Simulation summary

- AlNOF4 (Pc): DFT-HSE06 calculated band gap 4.49 eV
- aluminum metaborate (Pnma): DFT-r2SCAN ε∞ 2.46, lowest zone-centre optical mode frequency 65 cm⁻¹, frequency of the highest optical mode at the Γ point (LO–TO splitting included) 1612 cm⁻¹
- cadmium diarsenide (Pna2_1), carriers: holes: PBEsol, with the gap widened to HSE06's ion-clamped dielectric constant (Eg increased to the HSE06 value) 10.3, static permittivity εs (HSE06-corrected band gap) 12.2
- MnFe2B4 (Immm): phonons alone in PBEsol, with the spins held in order, at 300 K phonon-limited electron MFP at room temperature 2.3 nm, electron-phonon resistivity ρe-ph at room temperature 77.20 μΩ-cm
- Y4Si3H4Br4F10 (C2/m): r2SCAN with independent particles and HSE06's gap, at long wavelengths static birefringence Δn (IPA) 0.245, long-wavelength refractive index (IPA) 1.81
- Ca2CdSb2 (Cmc21): r2SCAN+rVV10 incompressibility 38 GPa
- CoSbSe (Pca2_1): DFT-r2SCAN formation enthalpy -0.27 eV atom⁻¹
- HfZrB4 (P6/mmm): DFT-r2SCAN net magnetization 0.00 Bohr magnetons per atom
- (103)-oriented MgSb2 surface (Immm): r2SCAN+rVV10 work function 4.10 eV
- MnGa2Ge (P42/mnm): DFT-r2SCAN mean atomic volume 16.3 Å³/atom
- FeSbO2F2 (C2/c): r2SCAN+U formation enthalpy -2.08 eV atom⁻¹
- YSbO4 (P2/c): DFT-r2SCAN shear modulus G 71 GPa, elastic modulus 177 GPa
- Ba3SrNiO5 (P4/nmm): HSE06, on the structure from r2SCAN+U, of the electrons alone, at long wavelengths refraction index 1.946, n_max − n_min 0.014
- BaCa2PN (P6_3/mmc): Meep, on r2SCAN with the gap of HSE06 polarization extinction ratio (PER) of the wire grid at 248 nm 35.5 dB, TM transmittance of the wire-grid polarizer at 248 nm 44 %
- Cr2SiO5 (I4_1/amd): DFT-r2SCAN first-step mass uptake from ice 8.5 %
- ordered Mg0.25Cd0.5Zn0.25Sb (P2_1): DFT-r2SCAN net magnetization 0.00 Bohr magnetons per atom
- (112)-oriented Cd2ZnTe3 surface (P4_2/mmc): r2SCAN+rVV10 surface formation energy 0.18 J/m^2
- CaTi2NbIn2 (P4/mmm): DFT-PBEsol net magnetization 0.00 Bohr magnetons per atom
- (110)-oriented lithium zinc phosphide surface (F-43m): DFT-r2SCAN IP 4.18 eV
- Pd6PH3 (Pmma): DFT-r2SCAN shear modulus G 47 GPa, elastic modulus 130 GPa
- BaSrMg4BiAs3 (C2/m): DFT-r2SCAN incompressibility 46 GPa
- SnGeS2 (P21/m): r2SCAN+rVV10 incompressibility 31 GPa
- Tl2Zn3Te4 (P-3m1): DFT-r2SCAN shear modulus G 15 GPa, elastic modulus 39 GPa
- pyrochlore Y2Hf2O7 (Fd-3m): DFT-r2SCAN crystallographic density Dx 7.51 g/cm³, energy relative to competing phases 34 meV per atom, atomization energy per atom 7.55 eV atom⁻¹
- GdTaO3 (Amm2): DFT-r2SCAN incompressibility 177 GPa
- SrLu3AlSiO9 (P2_1/c), temperature: 300, mass of: Sr, mass: 40.0: Boltzmann equation in r2SCAN, with Sr's mass set to 40 share of κ_lat due to interband phonon tunnelling at room temperature (r2SCAN, Boltzmann equation, mass substitution on one element) 28.00 %, relative weight of four-phonon processes in the scattering of heat-conducting phonons at room temperature after changing the mass of one atomic species (r2SCAN Boltzmann transport) 11.0 %, Λ50 at room temperature (phonon BTE, r2SCAN, mass of one element changed) 34.4 nm, a-axis lattice thermal conductivity κ_lat at room temperature with mass substitution on one element (r2SCAN, phonon BTE) 1.81 W/(m K), κl,b (300 K, BTE, r2SCAN, mass substitution on one element) 1.86 W/(m K), κL along c at room temperature (r2SCAN BTE, mass of one atomic species changed) 1.48 W/(m K)
- (010)-oriented Ca2ScTaO6 surface (P-1): DFT-r2SCAN (remark: may be polar) surface formation energy 1.51 J/m^2
- LiAgCl2 (R-3m), wavelength: 193, thickness: 2000, diameter: 80, bias: 5, gap: HSE06, bands: semilocal: HSE06, with r2SCAN's spin-orbit correction calculated energy gap of the photodiode's absorbing layer 4.08 eV
- Sr2BiI (R-3m), temperature: 900, bands: hse06, carriers: electrons, doping: 19: strained cells' stresses (r2SCAN+rVV10) longitudinal modulus CL as entered in AMSET 44 GPa
- Ca5Co2Sc2O12 (C2): r2SCAN+U (remark: without scattering by spins) BTE-calculated LTC along the a axis at room temperature using r2SCAN+U 6.11 W/(m K), b-axis lattice thermal conductivity κl at room temperature from Boltzmann transport theory at the r²SCAN+U level 3.62 W/(m K), κL along c at room temperature (r2SCAN+U, phonon BTE) 5.66 W/(m K), maximum directional κL at room temperature from the r2SCAN+U phonon Boltzmann transport equation 8.18 W/(m K), average lattice thermal conductivity of the isotopically pure crystal at room temperature (BTE, r2SCAN+U) 5.27 W/(m K)
- W2Si3P6Se (P3m1): rev-vdW-DF2 net magnetization 0.00 Bohr magnetons per atom
- B2O3 (Ia-3): DFT-HSE06 calculated band gap 8.26 eV [experiment: B2O3 (α, hexagonal, P3121): band gap 9.0 eV]